First-principles data

Crystal; Symmetry; System; Method; Remark; Result
epsilon-indium(II) selenide; -; -0.8% (0001) biaxial strain; PET-OMAD-S+D3(BJ) (machine-learned potential); -; volume 27.0 Å³ per atom
ZnPtIn; Imma, #74; +2.4% uniaxial deformation along [001], cell otherwise fixed; PBEsol; -; "mean distance to the nearest neighbour 2.748 Å; shortest distance from Pt to its first shell of neighbours 2.624 Å; longest distance from Pt to its first shell of neighbours 3.077 Å"
ilmenite-type MnSnO3; R-3; +1.5% uniaxial strain along [1-100], other dimensions held; rigid-ion Morse (force field); -; "energy relative to the unstrained cell 2.194 meV/atom; uniaxial stress, positive in tension 3.800 GPa"
MoTiN; I-4m2, #119; uniaxial strain ε = -1% along [001]; PBEsol; -; mean transverse strain 0.245 %
Sc₄ZnMgO₈; F-43m, #216; -; SevenNet-0+D3(BJ) (machine-learned potential); -; lowest optical phonon at the zone centre (negative if imaginary) 116.0 cm⁻¹
titanium orthosilicate; C2, #5; +1% (100) biaxial strain; PBE; -; "lattice constant a 9.200 Å; lattice constant b 5.340 Å; lattice constant c 9.382 Å; density 2.017 g/cm³; mean distance to the nearest neighbour 1.706 Å; shortest distance from Ti to its first shell of neighbours 1.815 Å"
cubic indium mononitride; -; -1% (001) biaxial strain; PBEsol; -; "energy relative to the unstrained cell 1.439 meV/atom; mean in-plane stress, positive in tension -1.376 GPa"
SnSiGeO₆; P1, #1; -3% (001) biaxial strain; r2SCAN; -; "lattice constant a 4.735 Å; lattice constant b 5.029 Å; lattice constant c 5.835 Å; density 4.243 g/cm³; mean distance to the nearest neighbour 1.695 Å; shortest distance from Ge to its first shell of neighbours 1.730 Å"
GaGe2SbSe5; P3m1; -; HSE06; -; theoretical smallest direct gap 0.593 eV
Zr₂Ba₃O₇; I4/mmm, #139; -; r2SCAN; -; "density 6.076 g/cm³; mean distance to the nearest neighbour 2.264 Å; lattice constant a 4.203 Å; lattice constant c 21.85 Å; mean distance from the O site to its first shell of neighbours 2.104 Å"
InAg; Pm-3m, #221; -; PBE+D3; -; theoretical band gap 0.00 eV
cesium strontium bromide; Pnma, #62; -; r2SCAN+D3(BJ); doubtful; hole mass (harmonic mean over directions) 4.342 m_e
ZnCd₅S₃Se₃; P3m1, #156; -; PBEsol; -; elastic Debye temperature 210.6 K
Y3TaO7; Cmmm; on the lattice of La3TaO7; vdW-DF-cx; doubtful; hole mass (harmonic mean over directions) 1.596 m_e
Ta₅Ti₃C₄; P3m1, #156; uniaxial strain ε = -0.5% along [0001]; PBEsol; -; volume 13.1 Å³ per atom
FeCuSeTe; R3m, #160; -; PBE; doubtful: it includes the strain energy of another functional's geometry; energy of formation 0.16 eV per atom
NaPb3; Pm-3m; -; r2SCAN; doubtful; mean Fermi velocity 6.352 10⁵ m/s
Sn₂Ir₂Ni; I4₁/amd, #141; -; PBE; -; volume 17.6 Å³ per atom
AlSc₂YN₄; Cm, #8; +1.5% (100) biaxial strain; PET-OMAD-S (machine-learned potential); -; volume 11.6 Å³ per atom
vanadium(IV) sulfide; -; two-dimensional crystal, uniaxial strain εyy = +0.75%, y in-plane and ⊥ shortest lattice vector; r2SCAN; -; work function 5.62 eV
MoW₇; P-4m2, #115; uniaxial strain ε = -1% along [110]; r2SCAN; -; "lattice constant a 5.054 Å; lattice constant c 5.048 Å; density 17.81 g/cm³; mean distance to the nearest neighbour 2.595 Å; shortest distance from Mo to its first shell of neighbours 2.524 Å; longest distance from Mo to its first shell of neighbours 3.110 Å"
SnGe2C; R3m; -; AM05; -; volume 19.5 Å³ per atom
Mg₅S₄Se; R3m, #160; -; PET-MAD-S 1.6 (machine-learned potential); -; bulk modulus 55 GPa
MoZrN₂; P-3m1, #164; -; PBEsol; -; volume 10.9 Å³ per atom